Calculated properties

α-iron(III) fluoride
functional: spin-polarised G0W0 from HSE06 (with PBE+U's spin-orbit coupling added)
conduction-band-edge exchange splitting ΔE$_{ex}$ (G₀W₀/HSE06 + SOC): 0.00 eV
fundamental gap from one-shot GW on top of HSE06 including spin–orbit effects: 7.96 eV
offset of the lowest unoccupied d level above the conduction band edge from HSE06-based G₀W₀ including spin-orbit coupling: 0.00 eV